Calculated properties

GGA-PBEsol run on Ga1 Pd2 Sc6 Sn3 (space group I4mm) finished: volume per atom = 19.9 Å³ per atom
r2SCAN+SOC run on Au1 Ta1 W1 (space group P4/nmm) finished: volume per atom = 16.8 Å³ per atom
r²SCAN run on As2 Fr2 Sb1 (space group C2/m) finished: volume per atom = 45.6 Å³ per atom
GGA-PBEsol run on Al1 In1 Sc1 Y1 (space group F-43m) finished: volume per atom = 22.2 Å³ per atom